Ti→Ni substitution (Ti in place of Ni) at the Σ3 (112)[11̄0] symmetric tilt GB in CsCl-structure NiAl, substituting on the most open Ni site, one solute atom per 0.80 nm² / DFT (r2SCAN) (remark: not checked against measurements) / segregation energy from a substitutional site in bulk NiAl (negative if bound): -0.67 eV